Computed values

Formula & Space group & Case & Functional & Volume [Å³ per atom] \\
\hline
MoWTa & Fmm2 & uniaxial strain ε = -3% along [100] & PET-OMat-S (machine-learned potential) & 16.4 \\